DFT results

With HSE06, we obtain for Pt on Ga's site in wurtzite GaN (space group P63mc) (charge -1, 2 unpaired electrons) (remark: its small supercell probably lowers the symmetry) a minimum platinum–nitrogen separation r_min of 2.09 Å, a k_stretch(Pt–N) for the nearest N of 6.2 eV/Å², an interatomic distance r between Pt and its 2nd–4th closest N atoms of 2.17 Å and a bond-stretching force constant between platinum and each of its 2nd to 4th closest nitrogen atoms of 6.1 eV/Å².